Computed values

Within r2SCAN meta-GGA, ordered Al0.125In0.25Ga0.625As0.875Sb0.125 (Pm, No. 6) is found to have an energy of formation of -0.38 eV per atom.

FrSnBr3 (Pm-3m, No. 221) was studied in DFT (PBEsol), where its energy of formation equals -1.32 eV per atom.

Cu4Rh2TiAl5 (I4/mmm, No. 139) was studied in DFT (PBEsol), where its energy of formation equals -0.52 eV per atom.

Au2In2Bi (Cmc21) was studied in HSE06 hybrid DFT (remark: doubtful: it includes the strain energy of another functional's geometry), where its energy of formation equals -0.12 eV per atom.